Relaxed structures from a DFT study of interstitial H in amorphous Ga-Sn oxide (Ga:Sn = 1:1)

They can include metastable forms and reference structures, such as a clean host or a free molecule. Learned potentials proposed many of the starting structures, and made any amorphous part.

A periodic cell (Ga28HO98Sn28, charge -1), relaxed in r2SCAN:
155
Lattice="12.4724 0 0 0 12.4724 0 0 0 12.4724" pbc="T T T"
O 11.556 0.1 0.224
Ga 8.954 7.78 0.3
O 9.183 1.925 0.442
Sn 0.585 1.524 0.467
O 4.2 3.962 0.507
O 7.812 6.301 0.54
Ga 9.778 0.251 0.697
O 7.702 9.102 0.758
Ga 10.231 3.402 0.942
Ga 12.004 8.151 1.026
O 12.241 10.056 1.113
Ga 7.462 4.624 1.25
O 2.834 10.782 1.172
O 1.994 2.792 1.322
Ga 2.538 4.661 1.31
O 5.931 10.836 1.273
O 4.202 1.188 1.488
O 10.287 7.517 1.559
O 11.765 2.721 1.68
O 2.014 8.115 1.717
O 8.896 11.542 1.812
Ga 5.085 3.155 1.948
O 6.786 2.484 1.966
O 4.712 8.243 1.983
Ga 1.111 11.064 2.022
O 1.116 0.435 2.112
O 8.998 4.087 2.084
O 5.901 4.888 2.111
O 0.904 5.15 2.056
Ga 6.411 9.072 2.197
Sn 4.731 11.952 2.406
O 3.333 5.741 2.672
Ga 5.088 6.453 2.699
Ga 3.218 9.155 2.706
Ga 2.496 1.732 2.872
O 12.383 7.781 2.932
O 6.765 7.407 3.039
O 11.068 5.302 3.277
Sn 1.599 6.691 3.28
O 3.947 3.102 3.388
Sn 0.072 3.863 3.4
Sn 10.555 7.275 3.567
O 7.115 10.152 3.645
O 1.614 10.358 3.625
O 4.26 10.414 3.65
O 6.02 0.319 3.733
O 8.933 0.888 3.778
Sn 7.267 1.935 3.789
Ga 9.521 4.502 3.797
Sn 8.953 11.13 3.803
O 3.368 0.338 3.872
O 9.846 9.248 4.022
O 1.32 2.443 4.147
O 8.871 6.255 4.218
O 2.821 7.946 4.28
O 10.938 3.035 4.408
O 5.441 5.683 4.582
O 8.16 3.618 4.668
O 0.832 5.423 4.677
O 10.745 11.864 4.694
Ga 10.474 1.27 4.809
Ga 2.775 11.12 4.841
Sn 7.03 6.925 4.946
Ga 4.719 0.901 5.197
O 5.929 2.394 5.224
Sn 4.506 3.954 5.195
O 5.464 8.39 5.48
O 10.953 7.42 5.633
Sn 6.426 10.191 5.582
O 8.149 11.368 5.713
Ga 3.686 8.209 5.867
O 7.874 8.488 5.914
Ga 9.674 8.722 5.851
O 3.528 2.268 5.972
O 3.142 5.296 5.979
O 5.04 11.703 6.027
O 12.18 0.984 6.062
Sn 1.608 1.72 6.347
O 3.101 9.897 6.309
O 2.463 12.325 6.316
O 9.72 2.015 6.399
Ga 8.397 4.139 6.409
O 0.476 3.445 6.481
Ga 1.303 5.098 6.467
O 7.46 5.748 6.61
Sn 11.523 11.62 6.602
Ga 11.186 3.174 6.699
O 10.168 4.76 6.707
O 10.245 10.034 6.95
O 5.251 4.221 7.17
Ga 10.929 6.428 7.247
O 0.516 10.789 7.471
O 0.269 6.197 7.576
O 3.578 7.42 7.557
O 6.75 10.328 7.601
O 7.816 2.977 7.705
Sn 3.717 11.306 7.709
Sn 8.635 11.028 7.783
O 9.445 7.404 7.92
Sn 3.83 5.473 7.951
O 10.212 12.348 8.003
O 2.21 4.398 8.165
Ga 7.79 6.646 8.187
O 1.59 1.598 8.383
Sn 9.215 1.61 8.389
O 4.717 0.27 8.62
O 10.97 2.778 8.552
O 7.781 0.174 8.73
Sn 6.301 3.656 8.816
O 4.695 9.644 8.786
O 6.496 7.506 9.109
O 1.157 8.438 9.115
Ga 6.559 9.33 9.192
O 8.551 9.636 9.234
Ga 0.554 10.235 9.196
Sn 3.158 8.54 9.329
O 2.495 10.697 9.291
O 7.648 5.12 9.379
Sn 1.553 3.106 9.606
O 4.878 4.862 9.566
O 11.16 6.843 9.555
Sn 0.605 6.579 9.735
O 11.211 10.077 9.748
O 2.748 6.516 9.835
Sn 9.994 8.413 9.851
Sn 6.099 0.018 9.992
O 0.183 4.607 9.974
O 6.407 2.143 10.064
O 9.239 2.274 10.303
Sn 11.005 3.433 10.445
O 6.617 10.582 10.631
O 2.903 3.621 10.907
O 8.585 7.378 10.909
O 0.099 2.296 11.076
Ga 3.838 5.356 11.106
Sn 7.068 6.032 11.128
O 0.733 10.759 11.062
O 4.436 11.888 11.324
O 3.096 8.939 11.359
Ga 7.794 2.215 11.559
O 5.242 6.433 11.639
Sn 2.671 10.991 11.555
O 7.055 0.447 11.817
Sn 3.979 1.359 11.84
Sn 11.328 10.66 11.78
O 9.405 11.48 11.77
O 2.084 0.543 11.878
O 0.453 7.554 11.933
O 10.412 8.84 11.887
O 7.256 3.958 11.977
O 10.396 4.461 11.956
H 3.71 3.452 12.293
O 2.597 5.89 12.38
Ga 2.245 7.672 12.441
Sn 7.514 10.964 12.455

A periodic cell (Ga28HO98Sn28, charge -1), relaxed in HSE06:
155
Lattice="12.4724 0 0 0 12.4724 0 0 0 12.4724" pbc="T T T"
Ga 2.156 7.761 0.021
O 11.56 0.135 0.163
Ga 8.959 7.784 0.303
Sn 0.59 1.542 0.449
O 9.167 1.903 0.442
O 4.168 3.984 0.491
O 7.859 6.264 0.58
Ga 9.792 0.238 0.662
O 7.681 9.085 0.769
Ga 10.214 3.387 0.905
Ga 12.027 8.283 1.232
O 12.19 10.188 1.21
O 2.857 10.886 1.188
O 1.968 2.83 1.34
Ga 7.455 4.59 1.294
Ga 2.535 4.715 1.295
O 5.943 10.837 1.285
O 4.204 1.204 1.45
O 11.765 2.742 1.637
O 10.28 7.602 1.598
O 2.038 8.165 1.825
O 8.902 11.543 1.797
O 6.767 2.516 1.941
Ga 5.047 3.145 1.905
O 0.902 5.186 2.048
O 4.73 8.232 2.042
O 1.105 0.484 2.109
O 9.011 4.053 2.083
O 5.875 4.885 2.106
Ga 1.132 11.117 2.068
Ga 6.42 9.066 2.22
Sn 4.652 11.93 2.336
O 3.328 5.741 2.715
Ga 5.094 6.44 2.737
Ga 3.258 9.105 2.824
Ga 2.477 1.758 2.873
O 6.764 7.401 3.092
O 12.364 7.786 3.054
Sn 0.075 3.85 3.334
O 11.064 5.271 3.28
Sn 1.601 6.7 3.292
O 3.96 3.088 3.38
Sn 10.507 7.222 3.54
O 5.958 0.318 3.664
Sn 7.21 1.907 3.737
O 7.109 10.151 3.665
O 1.591 10.399 3.673
O 4.241 10.435 3.66
O 3.34 0.34 3.848
O 8.853 0.84 3.762
Ga 9.536 4.435 3.801
Sn 8.932 11.138 3.773
O 9.84 9.3 3.952
O 1.31 2.473 4.152
O 8.855 6.19 4.19
O 10.947 2.979 4.359
O 2.823 7.922 4.356
O 8.157 3.541 4.634
O 0.832 5.402 4.634
O 5.459 5.658 4.617
O 10.747 11.918 4.724
Ga 10.365 1.273 4.768
Ga 2.772 11.14 4.859
Sn 7.058 6.892 4.977
Ga 4.716 0.866 5.154
O 5.93 2.36 5.204
Sn 4.531 3.915 5.173
O 5.494 8.395 5.51
O 10.855 7.443 5.554
Sn 6.452 10.182 5.603
Ga 9.682 8.84 5.746
O 8.196 11.296 5.718
O 3.546 2.251 5.937
Ga 3.718 8.239 5.916
O 7.924 8.44 5.935
O 3.138 5.177 5.993
O 5.067 11.691 6.022
O 12.185 1.069 6.187
O 3.113 9.919 6.33
O 2.493 12.344 6.333
Sn 1.647 1.731 6.356
O 9.672 1.968 6.381
Ga 8.393 4.032 6.382
Ga 1.29 5.1 6.393
O 0.524 3.448 6.549
O 10.186 4.626 6.573
O 7.531 5.693 6.61
Sn 11.514 11.677 6.622
Ga 11.24 3.019 6.685
O 10.291 10.036 6.938
Ga 10.805 6.328 7.016
O 5.265 4.191 7.16
O 0.141 6.242 7.364
O 0.51 10.903 7.516
O 3.587 7.398 7.564
O 6.785 10.309 7.608
O 7.786 2.94 7.72
Sn 3.735 11.301 7.722
Sn 8.67 10.969 7.821
Sn 3.874 5.473 7.901
O 10.19 12.334 8.01
O 9.549 7.186 8.062
Ga 7.827 6.582 8.212
O 2.065 4.777 8.283
Sn 9.17 1.574 8.389
O 1.789 1.754 8.381
O 10.915 2.71 8.527
O 4.758 0.231 8.624
O 7.788 0.117 8.747
Sn 6.271 3.63 8.831
O 4.707 9.628 8.787
O 6.505 7.48 9.013
O 1.21 8.439 8.973
Ga 6.589 9.281 9.177
O 8.604 9.515 9.188
Ga 0.557 10.214 9.194
Sn 0.71 6.471 9.321
O 2.511 10.711 9.302
O 7.603 5.065 9.401
Sn 3.165 8.581 9.381
O 4.79 4.793 9.536
Sn 1.536 3.196 9.62
O 0.069 4.572 9.793
O 11.383 6.909 9.829
O 11.235 10.05 9.77
O 2.748 6.633 9.913
Sn 10.074 8.34 9.899
Sn 6.114 12.446 10.003
O 6.411 2.116 10.062
O 9.226 2.241 10.294
Sn 10.985 3.393 10.406
O 6.658 10.549 10.618
O 2.795 3.785 10.95
O 8.61 7.305 10.912
O 0.118 2.342 11.064
Ga 3.817 5.46 11.101
O 0.742 10.763 11.069
Sn 7.138 5.947 11.184
O 4.436 11.913 11.321
O 3.068 9.003 11.398
Ga 7.793 2.187 11.556
O 5.313 6.419 11.566
Sn 2.664 11.031 11.568
O 7.057 0.416 11.806
Sn 3.968 1.389 11.803
Sn 11.343 10.637 11.79
O 9.407 11.475 11.768
O 2.077 0.567 11.867
O 10.364 4.409 11.904
O 10.291 8.913 11.889
O 7.269 3.934 12.004
H 3.677 3.515 12.248
O 0.384 7.805 12.185
O 2.66 6.019 12.448
Sn 7.527 10.94 12.46

A periodic cell (Ga28HO98Sn28, charge -1), relaxed in r2SCAN:
155
Lattice="12.4724 0 0 0 12.4724 0 0 0 12.4724" pbc="T T T"
O 11.493 0.057 0.27
Ga 9.058 7.857 0.264
O 9.284 1.999 0.384
O 4.347 3.643 0.371
Sn 0.418 1.494 0.46
O 7.869 6.426 0.496
Ga 9.702 0.266 0.626
O 7.738 9.146 0.705
Ga 10.265 3.498 0.919
Ga 12.086 8.143 0.957
O 12.349 10.04 1.074
O 2.023 2.779 1.156
Ga 7.537 4.764 1.173
O 5.886 10.892 1.242
Ga 2.572 4.603 1.293
O 10.35 7.559 1.541
O 4.036 1.163 1.592
O 2.102 8.009 1.599
O 2.891 10.731 1.593
O 11.78 2.781 1.654
O 8.793 11.617 1.783
O 4.803 8.236 1.89
O 6.773 2.442 1.993
Ga 5.169 3.281 2.014
O 8.997 4.133 2.05
O 5.965 4.959 2.023
O 0.95 5.116 2.021
O 1.111 0.452 2.065
Ga 6.478 9.082 2.152
Ga 1.076 11.06 2.187
Sn 4.587 11.862 2.458
O 3.394 5.732 2.569
Ga 3.33 9.107 2.586
Ga 5.135 6.475 2.666
Ga 2.499 1.667 2.863
O 12.442 7.784 2.885
O 6.806 7.417 3.013
O 11.07 5.33 3.231
Sn 1.639 6.684 3.208
O 3.957 3.158 3.382
Sn 0.068 3.898 3.402
Sn 10.602 7.31 3.55
O 7.089 10.165 3.607
O 5.921 0.308 3.739
O 8.893 0.907 3.794
Sn 7.209 1.908 3.827
Ga 9.511 4.523 3.772
O 4.203 10.34 3.795
Sn 8.912 11.155 3.775
O 3.298 0.296 3.933
O 1.177 10.602 3.939
O 1.332 2.481 4.042
O 9.825 9.255 3.988
O 8.897 6.278 4.221
O 2.838 7.964 4.19
O 10.902 3.063 4.335
O 5.443 5.669 4.532
O 8.127 3.651 4.648
O 0.857 5.444 4.623
O 10.687 11.869 4.622
Ga 10.481 1.29 4.777
Sn 7.026 6.932 4.92
Ga 2.635 11.056 4.903
Ga 4.658 0.873 5.213
Sn 4.482 3.965 5.235
O 5.889 2.385 5.27
O 5.467 8.362 5.447
O 10.972 7.458 5.633
Sn 6.387 10.19 5.556
O 8.103 11.373 5.68
Ga 3.686 8.181 5.822
Ga 9.649 8.723 5.821
O 12.195 0.927 5.915
O 7.852 8.502 5.876
O 3.476 2.271 5.961
O 3.118 5.301 6.01
O 5.089 11.73 6.106
O 0.448 3.415 6.341
O 3.106 9.848 6.321
Sn 1.579 1.667 6.351
O 9.757 2.077 6.36
Ga 8.389 4.212 6.373
Ga 1.295 5.058 6.413
O 2.509 12.314 6.371
Sn 11.523 11.577 6.482
O 7.415 5.797 6.611
Ga 11.166 3.281 6.671
O 10.148 4.847 6.69
O 10.199 10.046 6.919
O 5.199 4.285 7.209
Ga 10.954 6.499 7.285
O 0.482 10.717 7.363
O 0.292 6.123 7.544
O 3.642 7.387 7.52
O 6.764 10.302 7.585
O 7.839 3.036 7.672
Sn 3.765 11.263 7.706
Sn 8.62 11.057 7.754
O 9.398 7.519 7.871
O 10.208 12.377 7.897
O 2.2 4.164 8.106
Sn 3.696 5.436 8.067
Ga 7.753 6.752 8.152
Sn 9.261 1.654 8.325
O 1.37 1.479 8.351
O 10.991 2.867 8.511
O 7.784 0.256 8.656
O 4.624 0.22 8.772
Sn 6.342 3.75 8.78
O 4.692 9.616 8.775
O 1.093 8.421 9.078
Ga 0.541 10.241 9.118
O 2.463 10.606 9.138
Sn 3.116 8.486 9.248
Ga 6.519 9.438 9.245
O 7.665 5.213 9.333
O 6.553 7.578 9.254
O 8.508 9.763 9.324
O 11.147 6.856 9.389
Sn 1.443 2.982 9.568
O 4.862 4.805 9.635
O 2.67 6.421 9.684
Sn 0.593 6.574 9.739
O 11.192 10.111 9.675
Sn 10.003 8.478 9.766
Sn 6.17 0.234 9.955
O 0.218 4.599 10.002
O 6.473 2.273 10.062
O 9.261 2.339 10.236
Sn 10.967 3.529 10.412
O 3.005 3.216 10.75
O 6.439 10.761 10.671
O 8.696 7.431 10.885
O 0.743 10.825 10.963
O 12.43 2.302 11.059
Sn 7.122 6.175 11.069
O 3.14 8.711 11.255
Ga 4.147 4.959 11.356
Sn 2.801 11.017 11.401
Ga 7.888 2.328 11.543
O 4.844 0.69 11.554
Sn 11.393 10.667 11.745
O 7.29 0.524 11.796
O 1.925 0.703 11.813
O 5.321 6.31 11.759
O 10.567 8.809 11.841
O 9.429 11.409 11.761
O 7.34 4.051 11.939
O 10.386 4.566 11.932
O 0.514 7.37 11.884
H 5.552 0.706 12.228
Sn 3.413 1.918 12.24
O 2.676 5.641 12.245
Ga 2.342 7.468 12.324
Sn 7.505 11.013 12.448

A periodic cell (Ga28HO98Sn28, charge -1), relaxed in HSE06:
155
Lattice="12.4724 0 0 0 12.4724 0 0 0 12.4724" pbc="T T T"
O 11.495 0.06 0.242
Ga 9.059 7.876 0.265
O 9.278 1.981 0.391
O 4.351 3.631 0.381
Sn 0.423 1.49 0.458
O 7.886 6.429 0.473
Ga 9.71 0.252 0.634
O 7.735 9.161 0.712
Ga 10.258 3.482 0.908
Ga 12.085 8.144 0.954
O 12.361 10.04 1.057
O 2.026 2.782 1.154
Ga 7.542 4.775 1.158
Ga 2.558 4.608 1.283
O 5.897 10.91 1.259
O 10.347 7.579 1.547
O 4.013 1.146 1.602
O 11.788 2.787 1.623
O 2.11 8.001 1.598
O 2.901 10.73 1.601
O 8.808 11.626 1.81
O 4.809 8.242 1.906
O 6.763 2.472 2.035
Ga 5.17 3.323 2.032
O 9.006 4.153 2.032
O 5.968 4.991 1.997
O 0.946 5.124 2.017
O 1.1 0.449 2.058
Ga 6.479 9.092 2.165
Ga 1.089 11.058 2.177
Sn 4.575 11.86 2.465
O 3.39 5.728 2.562
Ga 3.329 9.108 2.588
Ga 5.129 6.481 2.675
Ga 2.487 1.66 2.862
O 12.44 7.768 2.876
O 6.794 7.426 3.029
Sn 1.641 6.682 3.2
O 11.071 5.335 3.254
O 3.978 3.163 3.403
Sn 0.064 3.902 3.386
Sn 10.601 7.311 3.548
O 7.09 10.172 3.62
O 5.894 0.321 3.739
O 8.854 0.899 3.844
Sn 7.185 1.907 3.847
Ga 9.508 4.519 3.76
O 4.197 10.343 3.794
Sn 8.909 11.162 3.789
O 3.283 0.292 3.939
O 1.195 10.591 3.922
O 1.324 2.501 4.008
O 9.825 9.268 3.986
O 8.896 6.279 4.209
O 2.843 7.95 4.188
O 10.896 3.052 4.293
O 5.452 5.655 4.535
O 0.872 5.438 4.609
O 10.673 11.891 4.644
O 8.136 3.643 4.654
Ga 10.463 1.306 4.781
Sn 7.03 6.925 4.919
Ga 2.633 11.055 4.905
Ga 4.641 0.863 5.217
Sn 4.482 3.956 5.248
O 5.878 2.375 5.29
O 5.471 8.363 5.456
O 10.956 7.466 5.624
Sn 6.391 10.178 5.561
O 8.099 11.351 5.688
Ga 3.69 8.183 5.821
Ga 9.646 8.741 5.809
O 12.212 0.923 5.93
O 7.854 8.49 5.868
O 3.457 2.265 5.959
O 3.119 5.275 6.023
O 5.088 11.711 6.102
O 0.455 3.402 6.339
O 3.104 9.845 6.32
Sn 1.582 1.651 6.395
O 9.775 2.094 6.372
Ga 8.403 4.214 6.372
Ga 1.293 5.05 6.398
O 2.523 12.309 6.386
Sn 11.501 11.598 6.496
O 7.427 5.798 6.607
Ga 11.181 3.285 6.702
O 10.16 4.847 6.693
O 10.185 10.062 6.911
O 5.197 4.286 7.219
Ga 10.952 6.508 7.273
O 0.45 10.732 7.368
O 0.285 6.113 7.53
O 3.64 7.375 7.517
O 6.766 10.292 7.584
O 7.847 3.052 7.682
Sn 3.775 11.242 7.703
Sn 8.61 11.057 7.755
O 9.402 7.517 7.879
O 10.181 12.387 7.888
O 2.198 4.167 8.12
Sn 3.688 5.43 8.07
Ga 7.757 6.759 8.144
Sn 9.245 1.658 8.325
O 1.369 1.504 8.379
O 10.975 2.863 8.522
O 7.779 0.254 8.653
O 4.64 0.178 8.776
Sn 6.34 3.758 8.78
O 4.686 9.598 8.774
O 1.091 8.416 9.068
Ga 0.537 10.234 9.11
O 2.464 10.588 9.118
Sn 3.105 8.479 9.238
Ga 6.516 9.441 9.246
O 7.647 5.222 9.331
O 6.576 7.587 9.259
O 8.513 9.765 9.311
O 11.16 6.887 9.374
Sn 1.46 3.001 9.589
O 4.84 4.782 9.63
O 2.649 6.425 9.663
Sn 0.591 6.569 9.714
O 11.189 10.107 9.684
Sn 10.003 8.485 9.764
Sn 6.174 0.237 9.958
O 6.49 2.271 10.038
O 0.208 4.598 9.988
O 9.275 2.316 10.236
Sn 10.982 3.5 10.413
O 6.453 10.769 10.67
O 3.005 3.208 10.776
O 8.706 7.443 10.883
O 0.737 10.83 10.944
O 12.454 2.312 11.063
Sn 7.143 6.188 11.058
O 3.126 8.699 11.234
Ga 4.174 4.943 11.371
Sn 2.8 11.016 11.368
O 4.852 0.718 11.549
Ga 7.899 2.324 11.536
O 5.347 6.297 11.729
Sn 11.399 10.664 11.741
O 7.286 0.521 11.79
O 1.927 0.711 11.827
O 10.569 8.817 11.84
O 9.425 11.389 11.793
O 7.352 4.044 11.935
O 10.381 4.531 11.911
O 0.51 7.36 11.887
H 5.561 0.721 12.215
O 2.702 5.645 12.241
Sn 3.413 1.911 12.26
Ga 2.332 7.466 12.316
Sn 7.497 11.019 12.454
